At the r2SCAN+rVV10 level, SnCuF₆ (P1̄) (-4.5% uniaxial strain along [010]) shows a largest spin moment on one atom of 0.815 μB, an energy relative to the unstrained cell of 3.172 meV/atom and a uniaxial stress, positive in tension of -1.910 GPa.
According to PET-MAD-S 1.6+D3(BJ) (machine-learned potential), β-GaS (+2.4% shear strain between [1-100] and [0001]) has a lowest optical phonon at the zone centre (negative if imaginary) of 16.95 cm⁻¹.
According to rVV10, InTe (C2/m) (on the lattice of InSe) has a lowest optical phonon at the zone centre (negative if imaginary) of 19.74 cm⁻¹.
At the AM05 level, Ni₂AuPtSi₂ (P3m1) shows a formation energy of -0.38 eV per atom.
According to BLYP+D3(BJ), SrGe₄O₉ (C2) has a calculated smallest direct gap of 2.550 eV.
According to HSE06+D3(BJ), Zr₂SSeTe₂ (P3m1) (remark: without LO-TO splitting) has a highest zone-center phonon frequency of 307 cm⁻¹.
At the r2SCAN meta-GGA level, C₅As₄ (R3c) shows a hole mass (harmonic mean over directions) of 1.052 m_e.
According to DFT-LDA, Hf₂ZrSSe₅ (P3m1) (-1.5% uniaxial strain along [11-20]) (remark: doubtful: the gap is so narrow that the bands may be crossed or inverted) has a calculated smallest direct gap of 0.713 eV.
At the GGA-PBEsol level, InAgNi (F4̄3m) shows a lowest optical phonon at the zone centre (negative if imaginary) of 132.6 cm⁻¹, an electron-phonon coupling constant λ of 0.256 and an electrons' mean free path at 300 K of 16.08 nm.
As measured, GaAs0.75Sb0.25 (alloy, F-43m) has a band gap of 1.08 eV (film, 300 K, photoemission). At the HSE06 hybrid DFT level, Ga₄As₃Sb (P3m1) shows a calculated band gap of 0.32 eV.
According to r2SCAN meta-GGA, ZnO (P4₂/mnm) (+0.8% uniaxial strain along [001]) has an energy relative to the unstrained cell of 0.297 meV/atom and a uniaxial stress, positive in tension of 0.936 GPa.
According to HSE12, AlNaSiSe₄ (I4̄) has an elastic constant C13 of 19.56 GPa, an elastic constant C33 of 26.68 GPa, an elastic constant C44 of 18.80 GPa, a Poisson's ratio (Hill average) of 0.276, a longitudinal speed of sound in a polycrystal of 3.433 km/s and a transverse speed of sound in a polycrystal of 1.909 km/s.